Calculated properties

Re5Co2 in R-3m | r²SCAN | shear modulus 107 GPa | Young's modulus 287 GPa